Simulation summary

| Compound | Case | Functional | Remark | Quadrupole coupling C_Q of ⁷¹Ga [MHz] | Field-gradient asymmetry η |
|---|---|---|---|---|---|
| amorphous Ga-Zn oxide (Ga:Zn = 5:1) | Ga atom (bonded to 5 O at 1.87 to 2.01 Å), defect-free, quenched sample 8 | r2SCAN | such values missed their lab check; a learned potential made the glass | 23.9 | 0.18 |